DFT results

| Formula | System | Functional | Remark | Longitudinal Cartesian force constant between the bonded atoms [eV/Å²] | Assigned motion's contribution to the vibrational band [%] |
|---|---|---|---|---|---|
| AlN(10-10) with NH₂ and H coadsorbed one per site on all first-layer Al and N atoms respectively | band of the N-C stretch of CH2 bonded to C and N (mixed with the N-C stretch of CH3 bonded to N; 2 modes per cell) at the reacting site after the step N-H* + Hf(NEtMe)4 → N-Hf(NEtMe)3* + HNEtMe, 0.9 nm² surface cell | r²SCAN+rVV10 | noisy force constants; the product may have lower forms | 18.3 | 38 |
| amorphous InGaZnO₄ surface carrying 6.9 × 10¹⁴ OH/cm² | band of the Ga-O stretch of O bonded to Al, Ga and In (mixed with the symmetric In-O stretch of O bonded to Al, Ga and In; one mode per cell) at the reacting site after the step O-H* + O-AlMe2* → (O)2AlMe* + CH4 (earlier: AlMe3 monomer binds at O-H and loses Me as CH4), 1.2 nm² surface cell | r²SCAN+rVV10 | one small patch, and a learned potential made the glass; noisy force constants; the product may have lower forms | 9.8 | 57 |